Computed values

| Crystal | System | Theory | Remark | Result |
|---|---|---|---|---|
| a free-standing (211) film of 5 cation layers cut from antipolar orthorhombic (Pbca) Hf0.5Zr0.5O2 | indexed on a 10.0 × 5.2 × 5.1 Å cell, Hf and Zr in alternate planes, at -1.5% biaxial strain, bare | PBEsol on r2SCAN+rVV10 geometries | not checked against measurements | surface energy σ (mean of both faces, relative to the equally strained crystal) 1.17 J m⁻²; relative energy (unstrained monoclinic P21/c bulk taken as zero) 376.0 meV per cation; total energy of the uncleaved crystal at matching strain relative to that of undeformed monoclinic bulk (space group P21/c) 57.6 meV per cation; magnitude of the vacuum potential step across the slab 0.05 eV |
| unsupported (111) nanosheet comprising 2 cationic layers of orthorhombic Pbcn-HfO<sub>2</sub> | indexed with a = 4.9 Å, b = 5.7 Å, c = 5.2 Å, no adsorbates | HSE06 on r2SCAN+rVV10 geometries | not checked against measurements; it may have no barrier to the lower form; only metastable | surface energy σ (mean of both faces) 1.33 J m⁻²; relative energy with the bulk monoclinic (P21/c) phase set to zero 1063.3 meV per cation; magnitude of the vacuum potential step across the slab 0.00 eV |
| a free-standing (001) film of 2 cation layers cut from tetragonal (P42/nmc) ZrO2 | indexed on a 3.6 × 3.6 × 5.2 Å cell, with 2 H2O taken up on each face per 26 Å² cell | LDA on r2SCAN+rVV10 geometries | the same calculation in r2SCAN+rVV10 missed its lab check; it may have no barrier to the lower form; only metastable | surface energy σ (mean of both faces, relative to the crystal and free H2O at 0 K) -0.49 J m⁻² |
| a free-standing (-201) film of 6 cation layers cut from β (C2/m) Ga2O3 | indexed on a 12.2 × 3.0 × 5.8 Å cell, 2×1 cell, with 1 × (O replaced by 2 Cl) on each face per 45 Å² cell | one-shot HSE06 on r2SCAN+rVV10 orbitals and geometries | not checked against measurements | surface energy σ (mean of both faces, relative to the crystal and free HCl and H2O at 0 K) 0.35 J m⁻²; energy relative to the bulk β (C2/m) phase and free HCl and H2O at 0 K 81.2 meV per cation; E(products) − E(reactants) per O replaced by 2 Cl when the clean slab reacts with HCl and liberates H<sub>2</sub>O -1.674 eV; shift in bulk-based ionization potential from the bare-slab value (averaged over both surfaces) 0.62 eV |